Computed values

When the band of the rock of CH2 bonded to two C (the lower in wavenumber of 2 such; one mode per cell) at the reacting site after the step Ru(chd)(CO)3 → Ru(chd)(CO)2* + CO (chd = 1,3-cyclohexadiene) on SiO2(101) (α-cristobalite, 4.9 single silanols/nm²) (slab model with a cell area of 1.6 nm²) is calculated with r²SCAN+rVV10 (remark: the product may have lower forms), the share of the named motion in the band is 79 %.